First-principles data

| Formula | Symmetry | Case | Method | Separation of the neighboring molybdenum atoms pulled apart most when sheared to 17.5% strain [angstrom] | Separation of the neighboring molybdenum atoms pulled apart most when sheared to 19.2% strain [angstrom] | Separation of the neighboring molybdenum atoms pulled apart most when sheared to 21% strain [angstrom] |
|---|---|---|---|---|---|---|
| Mo | Im-3m | under a constant hydrostatic pressure of 4 GPa, in shear on (112) along [-1-11], other stresses relaxed, stress and strain counted from the hydrostatic state | r2SCAN meta-GGA | 3.400 | 3.429 | 3.459 |